With PBEsol, we obtain for substitutional vanadium on the manganese site in RbMnSb (P4/nmm) (1 in every 8, with -1.5% equibiaxial strain parallel to (001) in the ordered crystal's frame) a substitution energy of 0.51 eV.
With PBEsol, we obtain for the Lu4S5O(100) surface (C2) (14.7 Å thick) a computed band gap of 2.41 eV.
Calculations on the InGaP2(11-20) surface (P3m1) (4.0 Å thick) with PBEsol (remark: doubtful: it includes the strain energy of another functional's geometry) yield a surface energy of 0.56 J/m².
Calculations on substitutional arsenic on the silicon site (site 2 of 2) in tr6-CaSi2 (1 out of 16) with r2SCAN yield a density of states within about 0.4 eV of the Fermi level of 0.238 states/eV per atom.
Calculations on a sheet of Sn2S3Se (P21/m) (1 layer) with SevenNet-0+D3(BJ) (machine-learned potential) yield a formation energy of -0.43 eV per atom.
With PBEsol, we obtain for Ca3NAs (Pnma) a formation energy of -1.18 eV per atom.
Calculations on ZrMoS4 (Pmmn) with PBE+D3(BJ) yield a volume of 19.0 Å³ per atom.
Calculations on a sheet of Hf4Se4Te3S (P3m1) (1 layer) with r2SCAN yield a computed band gap of 0.20 eV.